Relaxed structures from a DFT study of interstitial H near the interface of SiO2 on Si(001)

They can include metastable forms and reference structures, such as a clean host or a free molecule. Learned potentials proposed many of the starting structures, and made any amorphous part.

A periodic cell (H7O86Si166, charge -1), relaxed in r2SCAN:
259
Lattice="12.1738 0 0 0 12.1738 0 -0.3008 0.1299 29.8115" pbc="T T T"
O 0.972 8.339 0.006
O 5.975 6.078 0.106
Si 9.365 11.262 0.112
O 3.815 1.398 0.212
Si 2.465 8.963 0.414
Si 2.265 0.934 0.545
O 10.426 10.103 0.479
Si 4.487 5.562 0.647
Si 11.734 7.688 0.641
Si 7.121 10.576 0.632
Si 5.293 1.931 0.704
Si 11.914 3.92 0.738
Si 7.463 6.626 0.678
Si 9.566 3.295 0.899
O 9.882 0.32 1.01
Si 2.327 10.994 1.689
Si 3.524 7.352 1.831
Si 6.119 0.089 1.929
Si 7.208 8.599 1.936
Si 10.912 9.445 1.927
Si 1.121 2.444 1.954
Si 8.418 4.975 2.04
Si 12.109 5.879 1.989
Si 4.826 3.745 2.077
Si 9.666 1.404 2.223
Si 5.331 8.02 3.248
Si 0.518 10.428 3.171
Si 4.179 11.57 3.154
Si 2.924 3.149 3.322
Si 1.771 6.651 3.267
Si 9.045 9.104 3.334
Si 7.809 0.699 3.439
Si 6.648 4.293 3.417
Si 10.253 5.566 3.391
Si 11.586 1.792 3.454
Si 3.549 1.229 4.57
Si 5.996 6.188 4.649
Si 1.128 8.559 4.55
Si 4.756 9.813 4.638
Si 10.881 3.69 4.698
Si 2.369 4.927 4.73
Si 8.445 10.971 4.676
Si -0.046 12.12 4.729
Si 7.208 2.491 4.795
Si 9.655 7.354 4.765
Si 1.783 0.617 6.026
Si 5.335 1.844 6.029
Si 4.205 5.538 6.048
Si 11.525 7.979 6.026
Si 2.932 9.165 5.981
Si 6.598 10.378 6.021
Si 9.069 3.084 6.083
Si 0.524 4.315 6.054
Si 7.804 6.745 6.066
Si 10.264 11.566 6.054
Si 9.673 1.241 7.402
Si 1.146 2.463 7.376
Si 4.778 3.685 7.392
Si 8.431 4.913 7.421
Si -0.071 6.143 7.399
Si 3.568 7.363 7.388
Si 7.207 8.567 7.419
Si 10.88 9.763 7.426
Si 2.359 10.975 7.391
Si 5.988 12.205 7.387
Si 7.827 0.652 8.737
Si 11.496 1.865 8.751
Si 2.957 3.087 8.751
Si 6.602 4.282 8.767
Si 10.273 5.529 8.758
Si 1.754 6.732 8.757
Si 5.389 7.947 8.777
Si 9.045 9.15 8.782
Si 0.531 10.398 8.767
Si 4.174 11.582 8.759
Si -0.076 0.058 10.124
Si 3.564 1.255 10.106
Si 7.234 2.467 10.123
Si 10.895 3.698 10.116
Si 2.372 4.906 10.125
Si 5.984 6.101 10.143
Si 9.639 7.308 10.149
Si 1.126 8.554 10.105
Si 4.787 9.775 10.127
Si 8.436 11.01 10.1
Si 1.744 0.663 11.491
Si 5.393 1.862 11.462
Si 9.058 3.117 11.479
Si 0.564 4.28 11.484
Si 4.168 5.5 11.535
Si 7.813 6.685 11.517
Si 11.485 7.925 11.473
Si 2.954 9.134 11.457
Si 6.617 10.41 11.464
Si 10.257 11.629 11.463
Si 5.993 0.058 12.835
Si 9.671 1.3 12.825
Si -0.025 6.102 12.834
Si 7.186 8.563 12.784
Si 10.834 9.77 12.777
Si 2.336 10.962 12.777
Si 1.183 2.483 12.902
Si 4.813 3.652 12.873
Si 8.417 4.869 12.938
Si 3.554 7.354 12.876
Si 8.989 9.198 14.122
Si 0.506 10.318 14.099
Si 4.144 11.546 14.145
Si 7.82 0.763 14.174
Si 11.485 1.902 14.217
Si 10.335 5.524 14.186
Si 5.417 7.94 14.181
Si 3.047 3.007 14.295
Si 6.543 4.304 14.33
Si 1.765 6.672 14.271
Si 8.363 11.07 15.436
Si -0.104 12.15 15.427
Si 9.685 7.398 15.454
Si 4.79 9.759 15.534
Si 3.575 1.093 15.638
Si 10.874 3.713 15.625
Si 2.509 4.854 15.636
Si 5.818 6.162 15.604
Si 1.058 8.526 15.559
Si 7.114 2.415 15.745
Si 7.856 6.596 16.624
Si 10.276 11.426 16.725
Si 1.77 0.072 16.824
Si 2.853 9.321 16.809
Si 6.434 10.924 16.777
Si 8.847 3.57 16.883
Si 0.64 4.271 16.894
Si 11.248 8.448 16.877
Si 5.527 1.045 17
O 8.269 5.083 17.13
O 10.735 9.946 17.258
O 2.34 10.791 17.305
Si 3.996 5.302 17.478
O 0.387 5.716 17.613
H 5.088 4.304 17.699
H 10.035 0.135 17.899
O 7.841 7.636 17.904
O 0.927 3.223 18.121
O 3.088 8.411 18.161
O 6.891 10.173 18.182
O 1.263 0.67 18.256
O 9.207 3.12 18.426
O 11.381 7.832 18.387
H 3.006 4.762 18.504
Si 4.15 7.299 18.722
Si 11.71 6.325 18.836
Si 7.031 8.683 18.813
Si 1.548 2.05 19.032
O 10.343 5.494 18.999
O 5.542 8.097 18.996
Si 4.588 1.346 19.197
O 3.158 2.156 19.234
Si 9.641 4.17 19.588
O 4.342 12.021 19.825
O 5.587 2.153 20.198
O 0.403 6.303 20.184
O 7.833 8.83 20.215
O 3.702 6.877 20.267
O 8.368 4.655 20.437
O 0.765 1.991 20.453
O 10.73 3.44 20.504
H 2.147 10.995 20.601
O 6.036 5.753 20.822
O 10.574 0.898 21.142
O 7.981 1.493 21.074
H 2.411 7.93 21.143
O 8.718 11.169 21.112
Si 3.47 11.396 21.065
Si 11.518 2.224 21.179
Si 6.529 2.05 21.505
Si 7.241 4.945 21.527
Si 4.706 6.42 21.462
Si 8.126 9.723 21.527
Si 9.093 0.465 21.641
Si 0.525 6.931 21.661
O 4.218 10.118 21.727
O 1.677 8.053 21.761
O 6.702 3.536 22.125
O 11.298 7.62 22.066
O 3.336 0.371 22.209
O 5.131 7.727 22.303
O 6.743 9.873 22.343
O 3.998 5.296 22.384
O 9.207 9.064 22.515
O 5.854 1.091 22.638
O 0.788 5.672 22.649
Si 5.264 9.302 22.633
O 11.762 2.673 22.719
O 7.756 5.853 22.771
Si 4.329 1.155 23.206
O 3.898 2.708 23.18
O 9.958 4.599 23.208
Si 10.383 8.242 23.224
O 9.01 0.547 23.261
Si 3.871 4.251 23.61
Si 10.986 3.53 23.849
Si 8.934 5.67 23.863
O 9.707 7.062 24.118
Si 1.071 5.309 24.186
O 11.289 9.149 24.226
O 5.006 9.48 24.235
O 2.447 4.497 24.324
O 11.288 0.255 24.458
Si 9.835 0.949 24.581
O 4.241 0.47 24.682
O 10.079 2.537 24.745
O -0.106 4.335 24.745
O 5.037 4.522 24.711
O 1.136 6.672 25.04
O 1.691 12.013 24.958
O 4.8 7.076 25.152
O 8.368 5.124 25.267
Si 5.44 8.526 25.474
O 7.066 8.491 25.626
Si 0.214 12.175 25.6
Si 3.082 0.115 25.755
Si 11.181 9.388 25.832
O 9.058 0.455 25.889
Si 4.939 5.641 25.877
O 9.589 9.441 26.101
O -0.245 10.765 26.293
Si 1.117 7.384 26.486
O 2.266 8.525 26.511
O 0.309 1.331 26.566
O 11.866 8.151 26.643
Si 8.077 9.275 26.629
O 2.906 1.404 26.733
Si 7.741 5.091 26.748
O 3.303 11.013 26.72
O 3.667 5.28 26.786
O 6.273 5.763 26.771
O 7.454 10.761 26.817
O 4.823 8.989 26.904
O 7.453 3.568 27.191
Si 8.276 12.107 27.18
Si 3.322 9.492 27.262
Si 1.554 1.938 27.458
O 1.747 3.559 27.618
O 1.371 6.218 27.604
O 7.268 1.047 27.754
Si 2.467 5.019 27.824
O 8.732 5.891 27.756
O 8.179 8.49 28.037
Si 7.284 2.526 28.406
O 9.324 11.742 28.357
Si 8.74 7.162 28.798
O 3.014 9.405 28.85
O 1.27 1.219 28.885
H -0.162 4.288 29.139
O 5.891 2.619 29.244
H 6.034 10.492 29.199
O 8.562 2.803 29.349
O 3.149 5.161 29.289
O 10.271 7.428 29.328

A periodic cell (H7O86Si166, net moment 1 μB), relaxed in r2SCAN:
259
Lattice="12.1738 0 0 0 12.1738 0 -0.3008 0.1299 29.8115" pbc="T T T"
O 5.971 6.065 0.093
Si 9.356 11.247 0.104
O 3.805 1.385 0.203
Si 2.466 8.952 0.403
Si 2.253 0.922 0.527
O 10.407 10.076 0.461
Si 4.485 5.549 0.637
Si 11.737 7.673 0.629
Si 7.109 10.563 0.614
Si 5.284 1.917 0.69
Si 11.901 3.903 0.719
Si 7.459 6.613 0.663
Si 9.555 3.274 0.881
O 9.881 0.288 1.021
Si 2.313 10.982 1.672
Si 3.515 7.336 1.819
Si 6.104 0.072 1.912
Si 1.106 2.428 1.938
Si 7.195 8.585 1.919
Si 10.901 9.427 1.909
Si 8.406 4.955 2.021
Si 12.099 5.859 1.975
Si 4.815 3.729 2.064
Si 9.654 1.389 2.214
Si 4.162 11.556 3.135
Si 5.319 8.004 3.232
Si 0.503 10.414 3.151
Si 2.909 3.134 3.305
Si 1.759 6.633 3.251
Si 9.031 9.085 3.315
Si 7.792 0.682 3.423
Si 11.573 1.778 3.442
Si 6.636 4.277 3.401
Si 10.238 5.544 3.373
Si 1.108 8.541 4.528
Si 3.531 1.213 4.552
Si 5.979 6.17 4.631
Si 4.734 9.798 4.615
Si 10.861 3.67 4.685
Si 2.35 4.908 4.715
Si 9.634 7.331 4.743
Si 8.426 10.952 4.654
Si 12.11 12.101 4.712
Si 7.189 2.473 4.779
Si 1.763 0.6 6.006
Si 5.315 1.826 6.011
Si 0.504 4.297 6.037
Si 4.187 5.519 6.029
Si 7.783 6.726 6.046
Si 11.502 7.957 6
Si 2.912 9.146 5.957
Si 6.575 10.361 5.994
Si 10.243 11.545 6.032
Si 9.047 3.06 6.069
Si 9.646 1.212 7.386
Si 1.12 2.443 7.357
Si 4.755 3.666 7.373
Si 8.405 4.891 7.399
Si 12.076 6.125 7.378
Si 3.544 7.343 7.365
Si 7.175 8.551 7.39
Si 10.85 9.737 7.397
Si 2.337 10.953 7.365
Si 5.967 12.184 7.366
Si 7.801 0.62 8.727
Si 11.469 1.843 8.73
Si 2.931 3.065 8.729
Si 6.579 4.258 8.747
Si 10.242 5.513 8.734
Si 1.729 6.713 8.734
Si 9.007 9.137 8.75
Si 0.502 10.371 8.729
Si 4.152 11.559 8.73
Si 5.363 7.926 8.755
Si 3.535 1.227 10.074
Si 7.212 2.443 10.102
Si 10.864 3.681 10.089
Si 2.34 4.885 10.1
Si 5.957 6.077 10.12
Si 9.588 7.298 10.109
Si 1.093 8.535 10.075
Si 4.76 9.754 10.104
Si 8.403 10.976 10.1
Si 12.064 12.196 10.086
Si 1.71 0.618 11.442
Si 5.369 1.822 11.425
Si 11.426 7.927 11.416
Si 2.921 9.125 11.424
Si 10.232 11.612 11.445
Si 9.035 3.096 11.462
Si 0.529 4.263 11.456
Si 4.139 5.475 11.507
Si 7.778 6.663 11.501
Si 6.577 10.368 11.468
Si 9.661 1.289 12.81
Si 1.137 2.433 12.837
Si 4.779 3.608 12.826
Si -0.115 6.103 12.761
Si 3.498 7.334 12.83
Si 7.141 8.512 12.805
Si 10.807 9.754 12.757
Si 2.309 10.941 12.761
Si 5.971 12.209 12.821
Si 8.4 4.853 12.921
Si 7.808 0.747 14.145
Si 8.962 9.185 14.105
Si 0.479 10.306 14.088
Si 4.122 11.528 14.131
Si 11.476 1.887 14.208
Si 3.004 2.925 14.207
Si 10.309 5.511 14.19
Si 1.662 6.702 14.168
Si 5.315 7.938 14.195
Si 6.53 4.195 14.284
Si 2.319 4.806 15.351
Si 9.687 7.412 15.449
Si 8.36 11.065 15.406
Si -0.113 12.138 15.424
Si 5.904 6.107 15.519
Si 3.563 1.07 15.63
Si 10.9 3.705 15.629
Si 1.041 8.52 15.552
Si 4.769 9.768 15.563
Si 7.132 2.38 15.75
Si 7.895 6.598 16.646
Si 10.259 11.425 16.715
Si 2.833 9.311 16.822
Si 6.454 10.93 16.766
Si 1.759 12.236 16.826
Si 8.874 3.555 16.884
Si 0.676 4.314 16.89
Si 11.244 8.456 16.884
Si 5.522 1.036 16.992
O 8.313 5.082 17.103
O 10.712 9.947 17.26
O 2.296 10.771 17.331
H 3.709 4.594 17.536
Si 4.848 5.55 17.539
O 0.443 5.757 17.607
H 10 0.141 17.879
O 7.686 7.584 17.938
O 1.083 3.307 18.109
O 3.106 8.364 18.148
O 1.272 0.723 18.235
O 6.986 10.203 18.155
H 5.93 4.871 18.304
O 9.207 3.12 18.432
O 11.375 7.834 18.388
Si 11.734 6.332 18.833
Si 4.253 7.419 18.814
Si 7.062 8.748 18.865
Si 1.596 2.084 19.028
O 10.38 5.472 18.952
Si 4.62 1.337 19.206
O 3.205 2.174 19.239
O 5.531 8.345 19.203
Si 9.657 4.177 19.587
O 4.358 12.014 19.821
O 5.634 2.145 20.183
O 0.412 6.309 20.186
O 7.965 8.859 20.197
O 3.721 6.854 20.268
O 0.789 2.041 20.431
O 8.39 4.7 20.419
O 10.741 3.455 20.507
H 2.159 11.011 20.604
O 6.063 5.786 20.85
O 10.614 0.914 21.142
O 8.019 1.504 21.068
O 8.766 11.184 21.137
Si 3.484 11.405 21.074
Si 11.547 2.247 21.183
H 2.416 7.954 21.157
Si 6.566 2.055 21.503
Si 7.274 4.965 21.533
Si 4.719 6.419 21.492
Si 8.178 9.736 21.542
Si 9.134 0.486 21.65
Si 0.529 6.941 21.667
O 4.218 10.127 21.744
O 1.668 8.079 21.754
O 6.735 3.548 22.107
O 11.297 7.62 22.066
O 3.362 0.394 22.2
O 5.108 7.735 22.324
O 6.753 9.86 22.284
O 4.005 5.282 22.381
O 5.882 1.1 22.631
O 0.814 5.683 22.647
O 9.22 9.074 22.563
Si 5.279 9.31 22.634
O 11.798 2.694 22.718
O 7.791 5.865 22.776
Si 4.358 1.16 23.21
O 3.926 2.711 23.19
O 9.976 4.593 23.21
Si 10.405 8.241 23.247
O 9.035 0.583 23.265
Si 3.887 4.25 23.623
Si 11.015 3.537 23.858
Si 8.961 5.666 23.876
O 9.74 7.054 24.138
Si 1.092 5.323 24.189
O 11.326 9.142 24.234
O 5.053 9.499 24.236
O 2.461 4.5 24.327
O 11.308 0.246 24.447
Si 9.864 0.956 24.59
O 4.268 0.464 24.678
O -0.087 4.356 24.749
O 5.057 4.537 24.71
O 10.124 2.54 24.761
O 1.717 12.007 24.948
O 1.161 6.689 25.033
O 4.814 7.088 25.149
O 8.38 5.111 25.268
Si 5.467 8.532 25.475
O 7.094 8.483 25.619
Si 0.239 12.172 25.589
Si 3.105 0.112 25.752
Si 11.208 9.391 25.84
O 9.079 0.458 25.889
Si 4.954 5.656 25.878
O 9.615 9.441 26.099
O -0.22 10.769 26.294
O 0.328 1.336 26.54
Si 1.139 7.39 26.486
O 2.293 8.525 26.509
Si 8.101 9.27 26.623
O 2.923 1.403 26.724
Si 7.748 5.085 26.747
O 11.89 8.156 26.654
O 3.325 11.014 26.721
O 3.682 5.287 26.782
O 6.289 5.777 26.769
O 7.472 10.755 26.801
O 4.849 8.995 26.905
O 7.442 3.565 27.186
Si 8.282 12.105 27.17
Si 3.346 9.493 27.262
Si 1.567 1.938 27.442
O 1.758 3.558 27.6
O 1.384 6.216 27.596
O 7.258 1.039 27.728
Si 2.477 5.016 27.813
O 8.743 5.878 27.755
O 8.195 8.486 28.031
Si 7.273 2.512 28.391
O 9.32 11.747 28.357
Si 8.746 7.153 28.79
O 3.028 9.4 28.849
O 1.267 1.218 28.866
H -0.17 4.27 29.121
O 5.882 2.604 29.232
H 6.026 10.478 29.18
O 8.554 2.775 29.336
O 3.15 5.146 29.282
O 10.277 7.411 29.319
O 0.674 8.454 29.808

A periodic cell (H7O86Si166, charge +1), relaxed in r2SCAN:
259
Lattice="12.1738 0 0 0 12.1738 0 -0.3008 0.1299 29.8115" pbc="T T T"
O 0.979 8.325 0.002
O 5.979 6.065 0.102
Si 9.366 11.246 0.111
O 3.813 1.384 0.214
Si 2.471 8.949 0.412
Si 2.262 0.921 0.539
O 10.42 10.078 0.471
Si 4.492 5.549 0.643
Si 11.74 7.672 0.629
Si 7.12 10.563 0.623
Si 5.291 1.915 0.701
Si 11.912 3.904 0.726
Si 7.468 6.613 0.667
Si 9.565 3.277 0.887
O 9.89 0.292 1.022
Si 2.324 10.98 1.682
Si 3.525 7.336 1.827
Si 6.116 0.072 1.921
Si 1.117 2.431 1.947
Si 7.208 8.585 1.926
Si 10.912 9.426 1.916
Si 8.419 4.959 2.029
Si 12.109 5.862 1.979
Si 4.826 3.731 2.072
Si 9.665 1.39 2.217
Si 4.176 11.556 3.143
Si 5.331 8.005 3.238
Si 0.515 10.414 3.159
Si 2.921 3.136 3.313
Si 1.769 6.634 3.257
Si 9.043 9.088 3.324
Si 7.806 0.684 3.43
Si 11.584 1.78 3.447
Si 6.649 4.28 3.407
Si 10.252 5.55 3.379
Si 1.124 8.544 4.535
Si 3.546 1.215 4.557
Si 5.994 6.174 4.638
Si 4.752 9.799 4.624
Si 10.877 3.676 4.689
Si 2.365 4.912 4.721
Si 8.442 10.956 4.662
Si 12.125 12.105 4.717
Si 7.205 2.477 4.785
Si 9.652 7.337 4.752
Si 1.78 0.603 6.011
Si 5.331 1.83 6.015
Si 0.52 4.301 6.043
Si 4.202 5.524 6.034
Si 11.521 7.965 6.01
Si 2.929 9.15 5.965
Si 6.595 10.365 6.004
Si 10.26 11.551 6.039
Si 9.065 3.068 6.072
Si 7.801 6.731 6.053
Si 9.668 1.223 7.39
Si 1.14 2.447 7.36
Si 4.773 3.671 7.376
Si 8.426 4.898 7.405
Si 12.097 6.131 7.383
Si 3.564 7.349 7.371
Si 7.201 8.556 7.401
Si 10.873 9.748 7.408
Si 2.354 10.959 7.372
Si 5.985 12.19 7.372
Si 7.822 0.632 8.725
Si 11.492 1.847 8.735
Si 2.951 3.071 8.732
Si 6.597 4.265 8.75
Si 10.265 5.519 8.739
Si 1.749 6.721 8.739
Si 0.524 10.385 8.745
Si 4.169 11.566 8.737
Si 5.385 7.935 8.759
Si 9.036 9.142 8.763
Si 3.554 1.236 10.081
Si 7.229 2.451 10.104
Si 10.893 3.687 10.091
Si 2.363 4.892 10.102
Si 5.983 6.087 10.12
Si 9.628 7.302 10.124
Si 1.115 8.543 10.083
Si 4.781 9.761 10.108
Si 8.432 10.994 10.095
Si -0.085 12.212 10.107
Si 5.387 1.829 11.432
Si 11.466 7.926 11.446
Si 2.939 9.137 11.429
Si 1.738 0.639 11.466
Si 9.063 3.093 11.451
Si 0.556 4.273 11.463
Si 4.164 5.487 11.503
Si 7.807 6.674 11.5
Si 6.605 10.396 11.453
Si 10.254 11.618 11.457
Si 9.675 1.296 12.817
Si 4.802 3.626 12.826
Si -0.061 6.101 12.797
Si 3.522 7.341 12.829
Si 7.186 8.55 12.778
Si 10.826 9.757 12.772
Si 2.328 10.951 12.771
Si 5.988 12.215 12.829
Si 1.157 2.459 12.863
Si 8.457 4.858 12.9
Si 5.353 7.996 14.139
Si 8.981 9.189 14.125
Si 0.494 10.323 14.095
Si 4.135 11.538 14.141
Si 7.825 0.743 14.153
Si 11.484 1.901 14.218
Si 3.041 2.949 14.233
Si 6.594 4.181 14.246
Si 10.344 5.512 14.201
Si 1.716 6.714 14.215
Si 6.047 6.178 15.405
Si 8.373 11.066 15.428
Si -0.113 12.153 15.426
Si 2.394 4.831 15.492
Si 9.71 7.402 15.46
Si 3.582 1.088 15.639
Si 1.042 8.539 15.568
Si 4.781 9.772 15.575
Si 10.907 3.711 15.653
Si 7.154 2.373 15.759
Si 4.364 5.253 16.663
Si 7.947 6.579 16.69
Si 10.27 11.439 16.733
Si 1.752 0.12 16.818
Si 2.815 9.376 16.819
Si 6.459 10.933 16.779
Si 8.881 3.543 16.913
Si 11.247 8.466 16.904
Si 5.534 1.038 17.01
Si 0.659 4.314 16.954
O 8.262 5.049 17.166
O 10.722 9.957 17.273
O 2.309 10.837 17.325
H 4.793 4.182 17.603
O 0.452 5.782 17.631
H 10.017 0.153 17.899
H 4.172 6.35 17.921
O 7.762 7.588 17.958
O 1.247 0.766 18.226
O 1.076 3.35 18.199
O 3.026 8.487 18.227
O 6.945 10.183 18.178
O 9.242 3.102 18.449
O 11.362 7.844 18.408
Si 11.738 6.35 18.862
Si 4.109 7.558 18.929
Si 7.075 8.726 18.86
O 10.398 5.465 18.971
Si 1.593 2.09 19.07
O 5.539 8.213 19.085
Si 4.617 1.319 19.224
O 3.207 2.167 19.251
Si 9.68 4.164 19.607
O 4.342 11.992 19.825
O 5.632 2.12 20.2
O 0.434 6.353 20.203
O 7.894 8.841 20.234
O 3.692 6.834 20.299
O 8.398 4.681 20.418
O 0.802 2.013 20.477
O 10.77 3.448 20.521
H 2.134 11.02 20.616
O 6.047 5.739 20.81
O 10.613 0.903 21.15
O 8.021 1.49 21.074
O 8.758 11.171 21.13
Si 3.469 11.384 21.082
Si 11.551 2.231 21.214
H 2.4 8.048 21.344
Si 6.569 2.035 21.519
Si 7.272 4.943 21.523
Si 4.737 6.379 21.509
Si 8.147 9.742 21.564
Si 9.134 0.47 21.659
Si 0.496 6.954 21.704
O 4.187 10.061 21.697
O 1.59 8.132 21.852
O 6.734 3.533 22.108
O 11.237 7.593 22.067
O 3.385 0.349 22.226
O 5.139 7.72 22.287
O 6.72 9.895 22.297
O 4.01 5.262 22.395
O 9.18 9.068 22.58
Si 5.262 9.299 22.633
O 5.891 1.084 22.651
O 11.784 2.686 22.745
O 0.799 5.686 22.66
O 7.768 5.86 22.76
Si 4.368 1.14 23.235
O 3.924 2.688 23.187
O 9.95 4.586 23.216
O 9.034 0.559 23.271
Si 10.367 8.23 23.26
Si 3.874 4.222 23.64
Si 10.989 3.534 23.876
Si 8.928 5.657 23.878
O 9.698 7.047 24.149
Si 1.076 5.312 24.204
O 11.307 9.126 24.231
O 5.013 9.472 24.226
O 2.437 4.47 24.315
O 11.309 0.252 24.454
Si 9.857 0.944 24.601
O 4.273 0.455 24.702
O 5.038 4.513 24.728
O 10.095 2.534 24.769
O -0.114 4.359 24.761
O 1.718 12.006 24.958
O 1.166 6.673 25.05
O 4.818 7.069 25.134
O 8.337 5.102 25.262
Si 5.453 8.518 25.473
O 7.079 8.491 25.608
Si 0.237 12.169 25.597
Si 11.196 9.384 25.84
Si 3.102 12.281 25.772
O 9.072 0.441 25.894
Si 4.94 5.645 25.888
O 9.602 9.44 26.092
O -0.225 10.759 26.287
Si 1.127 7.383 26.501
O 2.277 8.521 26.522
O 0.326 1.329 26.555
Si 8.09 9.268 26.622
O 2.921 1.401 26.738
O 11.875 8.145 26.65
O 3.321 11.007 26.735
Si 7.731 5.078 26.755
O 3.654 5.297 26.777
O 6.269 5.767 26.785
O 7.461 10.75 26.812
O 4.835 8.978 26.899
O 7.436 3.558 27.192
Si 8.279 12.096 27.182
Si 3.337 9.484 27.271
Si 1.563 1.934 27.457
O 1.752 3.556 27.612
O 1.367 6.214 27.617
O 7.264 1.034 27.745
O 8.738 5.875 27.748
Si 2.465 5.016 27.826
O 8.189 8.475 28.023
Si 7.278 2.51 28.402
O 9.325 11.734 28.36
Si 8.748 7.148 28.787
O 1.27 1.214 28.881
O 3.034 9.391 28.86
H -0.159 4.271 29.13
O 5.889 2.603 29.245
H 6.033 10.477 29.191
O 8.561 2.783 29.342
O 3.157 5.148 29.287
O 10.279 7.411 29.319
